Within LAK on r2SCAN geometries, an In atom (bonded to 5 O; 3.91 Å from the defect) at interstitial H (charge -1; as H on metal; nearest metals In at 1.8 Å, In at 2.0 Å, Ga at 2.4 Å, Ga at 3.3 Å and Ga at 3.6 Å) in amorphous ternary oxide containing indium and gallium in a mole ratio of 2 to 1 (remark: such values missed their lab check, which had only other elements; a learned potential made the glass; usually not the lowest form at this charge; the sign means little, as η is near 1) is found to have a quadrupole coupling C_Q of ¹¹⁵In of 264 MHz.

Within r2SCAN meta-GGA, an In atom (bonded to 6 O at 2.09 to 2.35 Å) in amorphous ternary oxide containing indium and zinc in a mole ratio of 2 to 1 (defect-free, quenched sample 5) (remark: such values missed their lab check, which had only other elements; a learned potential made the glass) is found to have a quadrupole coupling C_Q of ¹¹⁵In of 158 MHz and a field-gradient asymmetry η of 0.88.